formula & system & theory & remark & result \\
\hline
silanol-terminated SiO$_{2}$ (α-cristobalite, (101) face) with 4.9 single ≡Si–OH sites per nm² & adsorbed product of the step O-AlMe(OiPr)* + H → O-Al(OiPr)(CH2)* + H2 (earlier: AlMe2(OiPr) monomer binds at O-H and loses Me as CH4), coverage 0.61 per nm² & r2SCAN on r2SCAN+rVV10 geometries & the product may have lower forms & shift of the vacuum level by the adsorbate (relative to the adsorbate-free surface) -0.16 eV \\
Si & interstitial rhodium atom (Rh$_{\mathrm{i}}$), charge 0, spin 1/2, about C2v symmetry, nucleus: Si with 4 Si at 2.35 to 2.36 Å, 4.53 Å from the atom with the most spin, mean of 4 alike & r2SCAN on HSE06 geometries & sensitive to the k-mesh; the isotropic part lacks core polarization & isotropic ²⁹Si hyperfine coupling a -15.3 MHz; axial ²⁹Si hyperfine coupling b (A∥ = a + 2b) -2.27 MHz \\
gas-phase reaction BMe2(OSiH3) → BMe(OSiH3) + Me & - & CCSD(T)//PBE0-D3(BJ) & not checked against measurements & bond dissociation enthalpy at 298 K 424.3 kJ/mol \\
electron-attachment-induced fragmentation of vapor-phase GaHBr$_{2}$ into GaHBr⁻ and neutral Br & - & ωB97M-V//ωB97X-D3(BJ) & not checked against measurements & thermochemical threshold energy at 0 K 1.55 eV \\